Computed values

Compound  Symmetry  System  Functional  Remark  Result
Pt2PdNi4  C2/m  no spin  GGA-PBEsol  -  mean density of states in a window of roughly ±0.4 eV centred on EF 2.045 states/eV per atom; total energy minus that of the run with ferromagnetic starting moments 44.85 meV per Ni atom
rhombohedral BaBi2Ga2O7  R32  -  GGA-PBEsol  -  electron band mass 0.91 m_0
tetragonal PbHfO3  I4/m  pressure: 5 GPa  r²SCAN  -  unit cell dimension a 12.46 Å; c-axis lattice parameter 3.931 Å; theoretical density 9.438 g cm⁻³; average distance from each atom to its closest neighbor 2.004 Å; Hf-site bond length averaged over the 6 nearest neighbours 2.102 Å
tetragonal Nb4WMo3  P4/mmm  -  GGA-PBEsol  -  theoretical energy band gap 0.00 eV
orthorhombic Ge2PbC2  Ima2  constrained to the Ge2SnC2 lattice  r²SCAN  -  average distance from each atom to its closest neighbor 1.957 Å; Pb-site bond length averaged over the 3 nearest neighbours 2.639 Å
Rb2Ag2ZrSe4  C222  at 4 GPa  PET-OMAD-S (machine-learned potential)  -  atomic volume 25.6 Å3/atom
tetragonal Sc5Ag4Al  P4/mmm  -  MACE-MPA-0 (machine-learned potential)  -  Voigt–Reuss–Hill shear modulus 35.52 GPa; Young's modulus (Voigt–Reuss–Hill average) 91.17 GPa; second-order elastic constant C11 99.50 GPa; second-order elastic constant C12 54.33 GPa; second-order elastic constant C13 58.14 GPa; second-order elastic constant C33 90.74 GPa
trigonal Zn4S2SeTe  P3m1  -  r²SCAN  -  electron band mass 0.17 m_0
Ti2Ni3  Cmcm  +3% uniaxial strain along [100]  r²SCAN  -  unit cell dimension a 13.66 Å; b-axis lattice constant 4.370 Å; c-axis lattice parameter 4.284 Å; theoretical density 7.058 g cm⁻³; average distance from each atom to its closest neighbor 2.455 Å; min. Ni–1NN distance 2.428 Å
triclinic C18H12Br4  P-1  pressure: 2 GPa  BEEF-vdW  -  atomic volume 12.2 Å3/atom
tetragonal CrRh4  I4/m  -  r²SCAN  -  atomic volume 13.7 Å3/atom
tetragonal Cs3RbSe2  P-4m2  -  r²SCAN  -  atomic volume 48.6 Å3/atom
MoGaO2  R-3m  -  PET-MAD-S 1.6 (machine-learned potential)  -  atomic volume 11.2 Å3/atom
cubic CaSiO3 perovskite  -  (001) biaxial strain, ε∥ = -2.25%, ε⊥ = 0  AM05  -  hole eff. mass (directional harmonic avg.) 0.856 m_0; strain energy per atom 16.63 meV/atom; mean in-plane stress (negative in compression) -13.52 GPa
Pt3Ag5  P4/mmm  -  rMS-RPBEl  doubtful  mean density of states in a window of roughly ±0.2 eV centred on EF 0.734 states/eV per atom
tetragonal Bi2VAsO8  I-4  constrained to the Y2VAsO8 lattice  r²SCAN  -  average distance from each atom to its closest neighbor 1.814 Å; Bi-site bond length averaged over the 8 nearest neighbours 2.380 Å